First-principles data

At the HSE06 on r2SCAN geometries level, a Zn atom (bonded to 4 O; 3.38 Å from the defect) at an O vacancy (charge +2; the missing O was bonded to 2 In and 2 Zn; nearest metals Zn at 1.8 Å, Zn at 2.4 Å, In at 2.6 Å, Zn at 2.6 Å and In at 2.7 Å) in amorphous indium zinc oxide with an atomic In:Zn ratio of 1:3 (remark: such values missed their lab check; a learned potential made the glass) shows a ⁶⁷Zn quadrupolar coupling constant C_Q of 20.5 MHz.

At the LAK on r2SCAN geometries level, a Zn atom (bonded to 5 O; 2.63 Å from the defect) at interstitial H (charge +1; as a hydroxyl; nearest metals Zn at 2.6 Å, Zn at 2.6 Å, In at 2.6 Å, Zn at 2.8 Å and Zn at 2.8 Å) in a-InGaZnO (In:Ga:Zn = 5:1:6) (remark: such values missed their lab check; a learned potential made the glass; includes a lasting rearrangement of the glass) shows a ⁶⁷Zn quadrupolar coupling constant C_Q of 20.0 MHz.

At the LAK on r2SCAN geometries level, a Zn atom (bonded to 4 O at 1.94 to 2.01 Å) in a-InGaZnO (In:Ga:Zn = 3:1:2) (quenched sample no. 2, free of defects) (remark: such values missed their lab check; a learned potential made the glass) shows a ⁶⁷Zn quadrupolar coupling constant C_Q of 14.2 MHz.

At the r²SCAN level, a Zn atom (bonded to 4 O; 3.32 Å from the defect) at an O vacancy (charge +2; the missing O was bonded to 1 In and 3 Zn; nearest metals Zn at 2.0 Å, In at 2.2 Å, Zn at 2.4 Å, Zn at 2.7 Å and Zn at 3.3 Å) in InGaZnO₄ with an amorphous structure (remark: such values missed their lab check; a learned potential made the glass; includes a lasting rearrangement of the glass; the sign means little, as η is near 1) shows a ⁶⁷Zn quadrupolar coupling constant C_Q of 29.0 MHz and an electric-field-gradient (EFG) asymmetry η of 0.93.

According to HSE06 on r2SCAN geometries, a Zn atom (bonded to 4 O; 3.64 Å from the defect) at an O vacancy holding one H (charge -1; as H on metal; the missing O was bonded to 1 Ga and 2 Zn; nearest metals Zn at 1.6 Å, Zn at 1.7 Å, Zn at 2.1 Å, Zn at 2.2 Å and Zn at 3.3 Å) in amorphous In-Ga-Zn oxide (In:Ga:Zn = 1:1:4) (remark: such values missed their lab check; a learned potential made the glass; it may ionize in a larger cell; metals trap two of the electrons, and in HSE06 such forms are almost never as stable as charge +1; includes a lasting rearrangement of the glass) has a ⁶⁷Zn quadrupolar coupling constant C_Q of 20.3 MHz.

At the LAK on r2SCAN geometries level, a Zn atom (bonded to 6 O at 2.05 to 2.33 Å) in amorphous gallium zinc oxide with an atomic Ga:Zn ratio of 2:1 (quenched sample no. 1, free of defects) (remark: such values missed their lab check; a learned potential made the glass) shows a ⁶⁷Zn quadrupolar coupling constant C_Q of -19.1 MHz.

According to r2SCAN with semicore states, a Zn atom (bonded to 4 O at 1.92 to 2.04 Å) in amorphous In-Ga-Zn oxide (In:Ga:Zn = 1:3:2) (defect-free, quenched sample 7) (remark: such values missed their lab check; a learned potential made the glass) has a ⁶⁷Zn quadrupolar coupling constant C_Q of 18.7 MHz.

According to HSE06 on r2SCAN geometries, a Zn atom (neighbours O at 1.90, 1.98, 1.98 and 1.99 Å; nearest metal In at 3.01 Å; 2.33 Å from the defect) at interstitial H (charge +1; as a hydroxyl; nearest metals Zn at 2.3 Å, In at 2.6 Å, In at 2.8 Å, Ga at 2.8 Å and Zn at 3.3 Å) in a-InGaZnO (In:Ga:Zn = 1:1:2) (remark: such values missed their lab check; a learned potential made the glass) has a ⁶⁷Zn quadrupolar coupling constant C_Q of 12.9 MHz and an electric-field-gradient (EFG) asymmetry η of 0.85.